Simulation summary

| Crystal | Space group | Case | Method | Remark | Result |
|---|---|---|---|---|---|
| La3Cu | P4/mmm | (110) surface, 5.1 Å film | r2SCAN+SOC | - | electronic density of states near the Fermi level (within about 0.2 eV) 1.245 states/eV per atom |
| AgIn5 | - | film, in (110) orientation,, approximately 9 Å thick | DFT (PBEsol) | - | unit cell dimension a 4.549 Å; unit-cell parameter b 13.73 Å; mean nearest-neighbor separation 3.065 Å; height difference Δz between the highest and lowest atoms 7.173 Å |
| Pt2Au3 | R-3m | - | PET-OMAD-S (machine-learned potential) | - | cell volume per atom 16.1 Å³ per atom |
| Mg4Sc5Au | P4/mmm | Al substituting for Mg (8-fold site), 1 out of 16 | r2SCAN meta-GGA | - | energy of substitution -1.05 eV |
| (11-20) CdZn2STe2 surface | P3m1 | 6.4 Å thin film | mBEEF | - | calculated E_gap 2.12 eV |
| Ag8SbAsP | C2 | - | r2SCAN meta-GGA | - | electronic density of states near the Fermi level (within about 0.4 eV) 0.218 states/eV per atom |
| (101) Hf5Te4 surface | I4/m | 10.5 Å thin film | r2SCAN meta-GGA | - | surface energy 1.17 J/m2 |
| Ta4V2Si5 | C2/c | - | DFT-LDA | - | electronic density of states near the Fermi level (within about 0.4 eV) 0.551 states/eV per atom |
| HfTiSe3Te | P21/m | Bi substituting for Ti, 1 in 4 | r2SCAN+rVV10 | doubtful: it includes the strain energy of another functional's geometry | energy of substitution 3.21 eV |
| ScAgSe2 | P212121 | (001) surface, 13.1 Å film | r2SCAN meta-GGA | - | electron affinity χ 4.96 eV |
| Cd3SnAt8 | Pm | - | r2SCAN+rVV10 | - | bulk elastic modulus 18 GPa |
| Ti4CrAlN2 | P-6m2 | - | HISS | - | net spin moment 0.45 μB/atom |
| Ta3W12Mo | C2/m | Zr substituting for W (site 5 of 6), 1 out of 36 | r2SCAN meta-GGA | - | unit cell dimension a 7.809 Å; unit-cell parameter b 4.512 Å; c-axis length 15.01 Å; average bond length at the dopant site (8 nearest neighbors) 2.817 Å; ΔV_atom/V_atom 0.565 % |
| GeBiTe3 | P-31m | atomically thin sheet, 3-layer slab | DFT-LDA | - | electron effective mass 0.08 m0 |
| FeIr6Pt | P4/mmm | - | HSE06 hybrid DFT | - | electronic density of states near the Fermi level (within about 0.4 eV) 0.714 states/eV per atom; spin polarization ratio near the Fermi energy 7.13 %; largest on-site spin moment 3.598 Bohr magnetons |
| LuRhSn | P31m | Ag substituting for Rh (next to 6 Lu and 3 Sn), 1 out of 9 | r2SCAN meta-GGA | doubtful | energy of substitution 0.96 eV |
| (101) Ti2Te surface | I4/mmm | 13.0 Å thin film | DFT (PBEsol) | - | work function 2.85 eV |
| TaV2W3 | P4/mmm | (101) surface, 11.8 Å film | r2SCAN+SOC | doubtful: it includes the strain energy of another functional's geometry | surface energy 3.30 J/m2 |
| Ta2WAl | P4/mmm | neutral Ta-on-Al antisite defect, 32 atoms/cell | r2SCAN meta-GGA | - | average nearest-neighbor outward relaxation at the defect site 0.004 Å; maximum atomic displacement in the host lattice 0.122 Å |
| (11-20) Ni2Cu2Al3 surface | R3m | 5.4 Å thin film | AM05 | doubtful: it includes the strain energy of another functional's geometry | surface energy 1.78 J/m2 |
| Ti3TaRu3Co | P4mm | - | r2SCAN meta-GGA | - | unit cell dimension a 3.069 Å; c-axis length 12.30 Å |
| SrCaAuSi3 | Fmmm | Sb substituting for Si (site 1 of 2), 1 in 12 | PET-OMAD-S (machine-learned potential) | - | energy of substitution 0.46 eV |
| (010) ZrTiMo2C4 surface | C2/m | 4.6 Å thin film | DFT-LDA | - | work function 4.34 eV |
| Cr2HfVN4 | R3m | - | PET-OMat-S (machine-learned potential) | - | elastic constant C44 87.24 GPa; Poisson's ratio (Voigt–Reuss–Hill average) 0.294; aggregate compressional wave velocity VP 6.263 km/s; transverse elastic wave velocity in the polycrystal 3.383 km/s; elastic Debye temperature θD 529.0 K |